We ran r2SCAN meta-GGA on Ni5Al4Ge (R-3m) and found that its formation enthalpy is -0.6 eV atom⁻¹.